Calculated properties

Task: estimate the DFT (PBEsol) result for the band of the rock of CH3 bonded to Si (the highest in wavenumber of 3 such; 3 modes per cell) at the reacting site before the step O-SiMe3* + SiH(NMe2)3 → O-SiH(NMe2)2* + SiMe3(NMe2) (earlier: SiMe3(NMe2) binds at O-H and loses NMe2 as HNMe2) on α-cristobalite SiO2(101) with 4.9 single silanols per nm² (1.6 nm² cell) (remark: such values missed their lab check in r2SCAN+rVV10).
Answer: harmonic wavenumber (intensity-weighted mean) 831 cm-1

Q: What does RPBE at r²SCAN's lattice give for the Li–S complex (Li_Ga–S_O) in beta-gallium oxide (C2/m) (charge +2, at a 6-fold site of Ga and a 4-fold site of O, C1 but nearly Cs symmetry, local vibrational mode: the 2nd highest of 2, an asymmetric O-S-O stretch) (remark: its lab check passed, but had no case like this)?
A: The harmonic wavenumber is 833 cm-1.

Task: estimate the r²SCAN+rVV10 result for the band of the bend of OH bonded to two Hf (the highest in wavenumber of 3 such; one mode per cell) at the reacting site before the step O-H* + O-HfCl3* → (O)2HfCl2* + HCl (earlier: HfCl4 binds at O-H and loses Cl as HCl; one surface proton had also moved) on hydroxylated monoclinic HfO2(001), with 7.6 bridging OH per nm² (1.1 nm² cell) (remark: such values missed their lab check in r2SCAN+rVV10).
Answer: harmonic wavenumber 1127 cm-1 and harmonic wavenumber with D in place of H 814 cm-1

Task: estimate the r²SCAN+rVV10 result for a gain peak (mostly the O-H stretch of OH bonded to Hf and La) in the infrared difference spectrum (after less before, reacting groups only, field normal to the surface, 20 cm-1 line width) of the step O-HfCl3* + H2O → O-HfCl2(OH)* + HCl (earlier: HfCl4 binds at O-H and loses Cl as HCl) on hydroxylated hexagonal La2O3(0001) surface with 10.0 OH/nm² (1.2 nm² cell) (remark: such values missed their lab check in r2SCAN+rVV10; one of several forms of this termination; the product may have lower forms).
Answer: harmonic wavenumber 3818 cm-1